Computed values

## intermetallic AgIn2 [R3m, No. 160]
vdW-DF-cx results
remark: doubtful: it includes the strain energy of another functional's geometry
E_form: 0.05 eV per atom

## W2Sn2S5Te3 [P3m1]
rev-vdW-DF2 results
E_form: -0.32 eV per atom

## PbCd5Se5Te [Cm]
PET-MAD-S 1.6 (machine-learned potential) results
E_form: -0.66 eV per atom

## molybdenum tantalum sulfide (Mo3TaS8) [P-6m2, No. 187]
GGA-PBEsol results
remark: doubtful: it includes the strain energy of another functional's geometry
E_form: -1.17 eV per atom

## Li4CaN2 [I41/amd]
GGA-PBE results
remark: doubtful: it includes the strain energy of another functional's geometry
E_form: -0.52 eV per atom

## calcium strontium hafnium oxide (CaSrHf2O6) [Amm2, No. 38]
GGA-PBEsol results
E_form: -3.47 eV per atom

## Hg3Zn3SeTe5 [P3m1, No. 156]
GGA-PBEsol results
E_form: -0.25 eV per atom

## HfSi2 [Immm]
DFT-LDA results
E_form: -0.43 eV per atom

## vanadium niobium sulfide (VNbS4) [Pmma, No. 51]
BLYP results
remark: doubtful: it includes the strain energy of another functional's geometry
E_form: -0.74 eV per atom

## Al3P3N8 [P-6, No. 174]
GGA-PBE results
E_form: -0.82 eV per atom

## Sr2TiFeO6 [Fm-3m]
AM05 results
remark: doubtful: it includes the strain energy of another functional's geometry
E_form: -2.55 eV per atom

## intermetallic Fe3Sn [Fm-3m, No. 225]
GGA-PBEsol results
E_form: 0.04 eV per atom

## magnesium mercury zinc selenide (MgHgZnSe3) [P3m1, No. 156]
GGA-PBEsol results
E_form: -0.54 eV per atom

## intermetallic AlPt [R-3m, No. 166]
GGA-PBE results
E_form: -0.79 eV per atom
experiment: AlPt (P213): formation enthalpy = -47.95 kcal/mol (298 K)

## lithium manganese arsenide (LiMnAs) [P4/nmm, No. 129]
SevenNet-l3i5 (machine-learned potential) results
E_form: -0.45 eV per atom

## Mo4SSe5Te2 [P3m1, No. 156], ordered, space group P3m1, 4% unlike pairs
GGA-PBEsol results
remark: doubtful: it includes the strain energy of another functional's geometry
E_form: -0.62 eV per atom

## rhombohedral GaLaO3
revPBE results
remark: doubtful: it includes the strain energy of another functional's geometry
E_form: -2.50 eV per atom

## intermetallic LuLaSn6 [P4/mmm, No. 123]
PBE+D3 results
E_form: -0.44 eV per atom

## Sb2Fe2P3Cl3 [Pmm2, No. 25]
SevenNet-l3i5 (machine-learned potential) results
remark: doubtful: it relaxed to a cell whose proportions differ from the given one's by over 8%
E_form: -0.09 eV per atom

## In4P3As [Amm2]
r²SCAN results
E_form: -0.37 eV per atom

## magnesium cadmium zinc sulfide (MgCd3Zn2S6) [P3m1, No. 156]
GGA-PBEsol results
E_form: -0.79 eV per atom

## Cd2InSbO2 [I4/mmm, No. 139]
r²SCAN results
remark: doubtful: it includes the strain energy of another functional's geometry
E_form: -0.73 eV per atom

## GaNbCGe [R3m, No. 160]
DFT-LDA results
remark: doubtful: it includes the strain energy of another functional's geometry
E_form: 0.32 eV per atom

## calcium aluminum tin oxide (CaAl2SnO6) [R32, No. 155]
SevenNet-0 (machine-learned potential) results
E_form: -2.52 eV per atom